Li6Fe2O7 (P-1, No. 2) | r²SCAN+U | elastic shear modulus 63 GPa | Young's modulus E 153 GPa
SrNiF4 (Cmc21, No. 36) | r²SCAN+U | elastic shear modulus 31 GPa | Young's modulus E 82 GPa
CaHf3N4 (Pm-3m, No. 221) | DFT-r2SCAN | elastic shear modulus 179 GPa | Young's modulus E 432 GPa
SrMg5Sn2 (Immm, No. 71) | DFT-r2SCAN | elastic shear modulus 29 GPa | Young's modulus E 71 GPa
KScMo2O8 (P-3m1, No. 164) | DFT-r2SCAN | elastic shear modulus 20 GPa | Young's modulus E 51 GPa
Y3ZrO (Pm-3m, No. 221) | DFT-r2SCAN | elastic shear modulus 40 GPa | Young's modulus E 102 GPa
Y4Mg3Sn (Im-3m, No. 229) | DFT-r2SCAN | elastic shear modulus 31 GPa | Young's modulus E 79 GPa
HgCdSeS (R3m, No. 160) | DFT-r2SCAN | elastic shear modulus 15 GPa | Young's modulus E 41 GPa
K2NaVOF5 (I4mm) | r²SCAN+U | elastic shear modulus 30 GPa | Young's modulus E 76 GPa
YIn2Se4 (R-3m, No. 166) | r²SCAN+rVV10 | elastic shear modulus 6 GPa | Young's modulus E 16 GPa
GaV2O6 (Cm) | r²SCAN+U | elastic shear modulus 63 GPa | Young's modulus E 164 GPa
alpha-B | DFT-r2SCAN | elastic shear modulus 210 GPa | Young's modulus E 476 GPa; vs observed: B (phase not stated): shear modulus 179.2 GPa, Young's modulus 440 GPa (298 K)
Sc4Pd3Cu (P4/mmm, No. 123) | DFT-r2SCAN | elastic shear modulus 44 GPa | Young's modulus E 117 GPa
antiperovskite Ti3AlN | DFT-PBEsol | elastic shear modulus 52 GPa | Young's modulus E 143 GPa
HgIn2S4 thiospinel | r²SCAN+rVV10 | elastic shear modulus 22 GPa | Young's modulus E 61 GPa
TlLaSe2 (R-3m, No. 166) | r²SCAN+rVV10 | elastic shear modulus 21 GPa | Young's modulus E 55 GPa
Sr3Pd2P3 (Cmcm) | DFT-r2SCAN | elastic shear modulus 40 GPa | Young's modulus E 100 GPa
TcCo2Ga4 (P4/mmm) | DFT-r2SCAN | elastic shear modulus 73 GPa | Young's modulus E 190 GPa
SrCuSF (P4/nmm, No. 129) | r²SCAN+rVV10 | elastic shear modulus 39 GPa | Young's modulus E 101 GPa
ordered FeAs0.5P0.5 (Pmc21, No. 26) | DFT-r2SCAN | elastic shear modulus 110 GPa | Young's modulus E 252 GPa
Sc8As4S3 (C2/m, No. 12) | DFT-r2SCAN | elastic shear modulus 59 GPa | Young's modulus E 144 GPa
Mg7Si8O22(O2) (C2/m, No. 12) | DFT-r2SCAN | elastic shear modulus 49 GPa | Young's modulus E 125 GPa
TiSn2 (Fddd, No. 70) | DFT-r2SCAN | elastic shear modulus 38 GPa | Young's modulus E 96 GPa
orthorhombic AgInS2 | r²SCAN+rVV10 | elastic shear modulus 14 GPa | Young's modulus E 38 GPa
La6BO6N3 (Cmc21) | DFT-r2SCAN | elastic shear modulus 57 GPa | Young's modulus E 150 GPa
Sr2Zn7 (R-3m) | DFT-r2SCAN | elastic shear modulus 28 GPa | Young's modulus E 72 GPa
La4Ni3Ir (Pmm2, No. 25) | DFT-r2SCAN | elastic shear modulus 15 GPa | Young's modulus E 42 GPa
Ca2AsBr (R-3m, No. 166) | r²SCAN+rVV10 | elastic shear modulus 23 GPa | Young's modulus E 58 GPa
Ti4CO (I41md, No. 109) | DFT-r2SCAN | elastic shear modulus 107 GPa | Young's modulus E 272 GPa
SrPtIn4 (Cmcm, No. 63) | r²SCAN+rVV10 | elastic shear modulus 32 GPa | Young's modulus E 83 GPa
Sr3WO6 (P21/c, No. 14) | DFT-r2SCAN | elastic shear modulus 54 GPa | Young's modulus E 140 GPa
Ba5Mg4Zn4 (I4/m, No. 87) | DFT-r2SCAN | elastic shear modulus 13 GPa | Young's modulus E 32 GPa